First-principles data

Calculations on orthorhombic La₄Zn₄Si₃Ge in Imm2 with DFT (r2SCAN) yield a transverse elastic wave velocity in the polycrystal of 3.211 km/s and a θD from elastic constants of 372.7 K. With DFT (r2SCAN), we obtain for triclinic Bi₅Sb₃O₁₄ in P1̄ an average nearest-neighbor distance around Sb (CN = 3) of 1.999 Å.